Crystal; Space group; Case; Theory; Remark; Result
InGaZnO₄ (amorphous, quench rate = 270 K/ps); -; "O atom (of a hydroxyl; neighbours Zn at 2.08 Å (which has 4 O), In at 2.22 Å (6 O), In at 2.25 Å (6 O); H at 0.971 Å; 0.97 Å from the defect) at interstitial H (charge +1; as a hydroxyl; nearest metals In at 2.7 Å, Zn at 2.8 Å, In at 2.8 Å, In at 3.1 Å and In at 3.1 Å), broadened by 1 eV, energy scale aligned to the experimental peak of ZnO"; LAK with a full core hole on r2SCAN geometries; "such values missed their lab check; a learned potential made the glass; includes a lasting rearrangement of the glass"; "onset of the O K-edge absorption (where the cross-section reaches 0.25 Mb) 533.68 eV; centroid of the O K-edge absorption (over 528 to 548 eV) 539.19 eV; peak energy of the O K-edge absorption (1st of 2 peaks) 535.8 eV; peak energy of the O K-edge absorption (2nd of 2 peaks) 538.6 eV"
the gas-phase dissociative ionization e⁻ + Nb(NH2) → Nb + NH2⁺ + 2 e⁻; -; -; CCSD(T)//ωB97X-D3(BJ); not checked against measurements; thermochemical threshold energy at 0 K 15.04 eV
TiN(100) (clean surface); -; "reaction [C2H3O2]* + MoOCl4 → Cl* + [C2H3O2]MoOCl3* at a full inhibitor layer of acetic acid (bound by AcOH → C2H3O2* + ½ H2; 5.6 per nm²), lateral cell area 1.78 nm², under 10 Pa of gas"; transition-state theory on rev-vdW-DF2//r2SCAN+rVV10; "not checked against measurements; an unconfirmed saddle; each molecule is taken to wait as the bound ion; the adsorbed precursor is ionized, so this holds only at about one per cell; the product can fall back, so it assumes a further step that takes 1 s; with estimated vibrations"; "log10 of the net rate per site in s⁻¹, ignoring competing reactions (250 °C) -11.4; log10 of the net rate per site in s⁻¹, ignoring competing reactions (400 °C) -7.3; log10 of the net rate per site in s⁻¹, ignoring competing reactions (550 °C) -8.2"
methylated a-SiO₂ representing SiOCH, with surface densities of 2.8 nm⁻² for Si-CH₃ and 1.4 nm⁻² for OH; -; reaction O-H* + HfCp(NMe2)3 → O-Hf(C5H5)(NMe2)2* + HNMe2 (HfCp(NMe2)3 = (cyclopentadienyl)tris(dimethylamido)hafnium), lateral cell area 1.45 nm², under 10 Pa of gas; transition-state theory on ωB97M-V//r2SCAN+rVV10; "r2SCAN+rVV10 missed its lab check on sticking probabilities; one patch of a glass that a learned potential made; the slab may have a lower form"; "Arrhenius activation energy of the reaction from the adsorbed state (250 °C) 0.14 eV; log10 of the rate constant of the reaction from the adsorbed state in s⁻¹ (250 °C) 11.2; log10 of the reverse rate constant in s⁻¹ (250 °C) 1.2; log10 of the reaction probability per collision (250 °C) -0.1"
isolated He⁰–Re⁰ atom pair; -; minimum-energy electronic state among those found; scalar-relativistic r2SCAN; -; "energy of the next electron configuration found above the lowest (0.125 Å apart) 0.03 eV; energy of the next electron configuration found above the lowest (0.15 Å apart) 0.02 eV; energy of the next electron configuration found above the lowest (0.2 Å apart) 0.12 eV; energy of the next electron configuration found above the lowest (0.25 Å apart) 0.22 eV; energy of the next electron configuration found above the lowest (0.3 Å apart) 0.27 eV; energy of the next electron configuration found above the lowest (0.35 Å apart) 0.23 eV"
five-coordinate site of α-AlF₃(011̄2); -; ligand transfer F* + SiCl4 → Cl* + SiFCl3, which hands Cl to a top Al atom (originally bonded to 5 F), 1.92 nm² supercell; HSE06-D3(BJ)//r2SCAN+rVV10; "r2SCAN+rVV10 missed its lab check on barriers; the ligand ends on another atom; this method's largest rise lies between other states"; overall barrier (largest rise from any state to a later one, desorption included) 0.46 eV
one chlorine atom incorporated on the aluminum sublattice of Al₃Sc at 2.5 Å below the Al/Sc-terminated (111) face; -; -; BEEF-vdW on rescaled rev-vdW-DF2 geometries; the same calculation in rev-vdW-DF2 missed its lab check on pure metals; "substitution energy (Cl taken from gaseous HCl minus ½ H2, Al returned to solid Al) 1.46 eV; segregation energy (from the like site 4.9 Å deep, negative if this site is favored) -0.37 eV"
wurtzite GaN; P63mc; Ge on Ga's site next to a vacancy of Ga, charge 0, spin 1, about C1 symmetry, nucleus: Ga with 4 N at 1.93 to 1.96 Å, 3.33 Å from the atom with the most spin; r2SCAN on HSE06 geometries; -; "quadrupole coupling eQVzz/h of ⁶⁹Ga 11.0 MHz; net spin on the atom (in its Voronoi cell) -0.006 electrons"
HNEtMe adsorbed on bare α-Al2O3(0001); -; coverage 0.73 × 10¹⁴ cm⁻², molecular state; HSE06-D3//r2SCAN+rVV10; -; adsorption energy (negative if bound) -2.35 eV
the gas-phase insertion ZnCl2 + SiF2 → Zn(SiClF2)Cl; -; -; ωB97X-D3(BJ); -; "reaction entropy at 298 K and 1 bar -144.9 J/(mol K); zero-point contribution to the reaction enthalpy 7.5 kJ/mol"
gaseous Ni(CNMe); -; name: (methyl isocyanide)nickel; binary-encounter-Bethe (BEB) theory on Hartree-Fock orbitals with an ωB97M-V threshold; "not checked against measurements; its ionization threshold is unsure; Hartree-Fock's electronic state may differ from DFT's"; "total electron-impact ionization cross section at 8 eV 0.511 Å²; total electron-impact ionization cross section at 10 eV 0.971 Å²; total electron-impact ionization cross section at 12 eV 1.34 Å²; total electron-impact ionization cross section at 15 eV 1.97 Å²; total electron-impact ionization cross section at 20 eV 3.27 Å²; total electron-impact ionization cross section at 30 eV 5.66 Å²"
Ir; Fm3̄m; shear plane (111), shear direction [112̄], remaining stresses zero; DFT-r2SCAN; past the first instability in r2SCAN; lowest phonon frequency (over a small supercell's wavevectors without the translations, negative if imaginary, at 12.2% shear strain) -1.36 THz
gas-phase dissociative ionization e⁻ + RhMeF → RhMe⁺ + F + 2 e⁻; -; -; PBE0-D3(BJ)//ωB97X-D3(BJ); not checked against measurements; thermochemical threshold energy at 0 K 11.62 eV
SiH3N(CH3)2 adsorbed on Si-terminated IrSi(011) (axes b < a < c); -; -; optB88-vdW//rev-vdW-DF2; "the same calculation in rev-vdW-DF2 missed its lab check; a pose with a barely broken bond is lower; some starts fell apart, so it may be short-lived"; "adsorption energy (negative if bound) -1.49 eV; formation energy (against CH4(g), NH3(g), SiH4(g) and H2(g)) 0.09 eV"
gas-phase reaction InHCl2 → InHCl + Cl; -; -; a collision-limit estimate on ωB97M-V//PBE0-D3(BJ); not checked against measurements; "log10 of an upper bound on the high-pressure rate constant in s⁻¹ (200 °C) -25.9; log10 of an upper bound on the high-pressure rate constant in s⁻¹ (300 °C) -18.5; log10 of an upper bound on the high-pressure rate constant in s⁻¹ (400 °C) -13.2"
an adlayer of atomic H on Si-terminated tetragonal WSi2(112); -; 1.24 nm² cell; r2SCAN+rVV10//rev-vdW-DF2; not checked against measurements; "mean formation energy per adsorbate (0.8 per nm², against H2(g)) -0.68 eV; mean formation energy per adsorbate (2.4 per nm², against H2(g)) -0.63 eV; mean formation energy per adsorbate (4.8 per nm², against H2(g)) -0.54 eV; mean formation energy per adsorbate (7.2 per nm², against H2(g)) -0.49 eV; mean formation energy per adsorbate (9.6 per nm², against H2(g)) -0.49 eV; mean formation energy per adsorbate (12.1 per nm², against H2(g)) -0.35 eV"
gaseous InMe2(tBu); -; name: (tert-butyl)dimethylindium; PBE0-D3(BJ)//ωB97X-D3(BJ); not checked against measurements; "vertical ionization energy 7.79 eV; adiabatic ionization energy 6.85 eV; adiabatic electron affinity 0.42 eV; anion vertical detachment energy 1.11 eV"
gas-phase dissociative ionization e⁻ + Mo(NtBu)2H2 → Mo(NtBu)2H + H⁺ + 2 e⁻; -; -; r2SCAN-D4//ωB97X-D3(BJ); not checked against measurements; thermochemical threshold energy at 0 K 16.64 eV
interstitial Ag in amorphous As₂Se₃; -; charge state -1, EF at midgap, averaged over the lowest-energy site of each cell; PBEsol on r2SCAN geometries; "not checked against measurements; a learned potential made the glass; the guest binds to a flaw of the glass in some cells"; "solution energy (against bulk Ag) -0.12 eV; solution energy (against a free Ag atom) -3.21 eV"
gas-phase reaction Rh(EtCp)(chd) → Rh(chd) + EtCp; -; chd: 1,3-cyclohexadiene; CCSD(T)//PBE0-D3(BJ); "not checked against measurements; a structure keeps a stray imaginary mode"; reaction enthalpy at 298 K 473.7 kJ/mol
ZrO₂ with the monoclinic P21/c structure, Y acceptors on 18.8% of the cation sublattice, O-site vacancies (4.69%) providing charge compensation; -; unstressed, disorder represented by a single Zr₂₆Y₆O₆₁ quasirandom cell; DFT-r2SCAN; "not checked against measurements; the polar phase is strongly distorted; a more distorted form of the stress-free polar phase is lower"; energy relative to the polar Pca21 phase -23.8 meV per formula unit
CH₂OH(a) → CHOH(a) + H(a) on Ti₅Si₃(0001)-Si/Ti; -; -; RPBE//rev-vdW-DF2; "its magnetic state may differ from rev-vdW-DF2's; the program warned about an electronic state; the barrier may be too low, as DFT didn't follow the whole path"; activation barrier from the adsorbed reactant 1.14 eV
adlayer of Me-amd on Ni-terminated δ-Ni2Si(100) (axes b < a < c); -; 1.57 nm² cell, Me-amd: N,N'-dimethylacetamidinate; optB88-vdW//rev-vdW-DF2; "not checked against measurements; the surface itself rearranges; a forced packing, past saturation"; "mean formation energy per adsorbate (4.5 per nm², against CH4(g), NH3(g) and H2(g)) 3.78 eV; mean formation energy per adsorbate (5.1 per nm², against CH4(g), NH3(g) and H2(g)) 4.47 eV"
rutile SnO2; P42/mnm; Si on Sn's site, with the pure elements as reservoirs; rev-vdW-DF2 with HSE06 band edges; not checked against measurements; "formation energy with Fermi level in mid gap -2.07 eV; most stable charge with Fermi level in mid gap 0.00 e"